DFT results

Q: What does hybrid DFT (HSE06) give for ScMoN3 (Cmcm)?
A: The calculated energy band gap is 1.1 eV.

Q: What does DFT (PBEsol) give for GaAlIn2N4 (Pc)?
A: The cell volume per atom is 13 Å³/atom.

Q: What does hybrid DFT (HSE06) give for Sr2CdSb2 (Cmc21) (+0.5% uniaxial strain along [001])?
A: The lowest optical-branch frequency at the BZ center (negative for an imaginary mode) is 52.13 cm-1.

Task: estimate the hybrid DFT (HSE06) result for Nb2V2CN3 (P2/m) (remark: doubtful: it includes the strain energy of another functional's geometry).
Answer: ΔE_f -1.0 eV per atom

Q: What does r2SCAN+rVV10 give for W2Mo2SSe7 (P3m1)?
A: The density is 7.795 g cm⁻³, the mean nearest-neighbour distance is 2.509 Å, the unit-cell parameter a is 3.286 Å, the c is 26.07 Å and the average W-site bond length (6 nearest neighbors) is 2.528 Å.

Task: estimate the DFT (r2SCAN) result for Ba2La2Ag2SeS5 (Cm).
Answer: calculated energy band gap 1.6 eV

Q: What does DFT (PBEsol) give for Sn3InO (Pm-3m) ((001)-plane biaxial strain: -2%) (remark: doubtful)?
A: The strain energy is 7.337 meV atom⁻¹.

Task: estimate the WC result for Gd3ScO (Pm-3m) (4.5 GPa) (remark: not the ground state).
Answer: density of electronic states g(E) within roughly 0.2 eV on either side of the Fermi level 0.905 states/eV per atom, spin polarization near the Fermi level -27.59 % and largest on-site spin moment 6.974 Bohr magnetons

Task: estimate the DFT (r2SCAN) result for silver tantalate (AgTaO3) (R-3c) (remark: without LO-TO splitting).
Answer: highest optical phonon frequency at Γ 927 cm-1

Q: What does MS-B86bl give for Pd3Sn (Pmmn)?
A: The density of electronic states g(E) within roughly 0.2 eV on either side of the Fermi level is 0.377 states/eV per atom.

Q: What does vdW-DF-cx give for Mg2MoWSe8 (C2)?
A: The cell volume per atom is 25 Å³/atom.

Q: What does PET-OMAD-S (machine-learned potential) give for CaMgPd2Al2 (P-3m1)?
A: The ΔE_f is -0.6 eV per atom.

Q: What does DFT (r2SCAN) give for Zr2CuAs4 (P-4m2)?
A: The cell volume per atom is 19 Å³/atom.

Q: What does SOGGA give for Hg3BeSeTe3 (Pmm2)?
A: The B_0 is 49 GPa.

Task: estimate the DFT (r2SCAN) result for YScC (P2/m) (+0.8% uniaxial strain along [010]).
Answer: cell volume per atom 21 Å³/atom

Q: What does DFT (r2SCAN) give for silver tetraiodozincate (Ag2ZnI4) (I-4)?
A: The electron band mass is 0.25 mₑ.